r2SCAN+U gives Fe5O6 (P21) a ρ_calc of 5.55 g cm⁻³ and a signed distance to the hull of all other phases (positive above) of 52 meV/atom.

r²SCAN predicts that Ga3GeNi4 (Im-3m) has a ρ_calc of 8.93 g cm⁻³, a signed distance to the hull of all other phases (positive above) of 99 meV/atom, an E_coh of 4.15 eV atom⁻¹ and a D(EF) of 0.39 per eV per atom.

r2SCAN+rVV10 gives Ba11InSb2As7 (Iba2) a ρ_calc of 5.43 g cm⁻³, a signed distance to the hull of all other phases (positive above) of -5 meV/atom and an E_coh of 3.90 eV atom⁻¹.

r2SCAN+rVV10 gives Ga2SnTe4 (I4) a ρ_calc of 5.80 g cm⁻³ and an E_coh of 3.11 eV atom⁻¹.